a Si dangling bond (backed by two O and one Si) with added S near the interface of SiO2 on Si(110) (d_int = 1.4 Å (in a-SiO2, from interface #1)) was studied in TASK (remark: one site in one model; a metastable level in HSE06; a lower structure may be missing; the passivant also bonds to other atoms; the same calculation in HSE06 missed its lab check), where its E(+1/0) − E_V, with E_V of Si equals 0.09 eV.